Calculated properties

HSE06-D3(BJ)//r2SCAN+rVV10 with a ωB97M-V cluster correction predicts that the etch step (*Ge)(*GeH)2GeH + H2(g) → (*GeH)2GeH2 + *GeH (H2 breaking the Ge-Ge back bond) on H-terminated Ge(110) (one H per surface Ge atom) (1.36 nm² surface cell) (remark: r2SCAN+rVV10 missed its lab check on barriers) has an intrinsic activation barrier (referenced to the adsorbed reactants) of 2.67 eV, a saddle-point energy relative to the separated-reactant asymptote of 2.62 eV and a back-reaction barrier of 2.06 eV.
RPBE//r2SCAN+rVV10 gives the etch step (*O)3Si(OCH3) + HCl(g) → (*O)3SiCl + CH3OH(g) (HCl replacing OCH3) on α-cristobalite SiO2(101) with 4.9 OCH3 per nm² (1.63 nm² cell) (remark: r2SCAN+rVV10 missed its lab check on barriers) an intrinsic activation barrier (referenced to the adsorbed reactants) of 1.63 eV, a saddle-point energy relative to the separated-reactant asymptote of 1.70 eV, a reverse barrier from the adsorbed products of 1.39 eV and an effective activation energy Ea,eff (largest rise from any state to any subsequent state, desorption included) of 1.70 eV.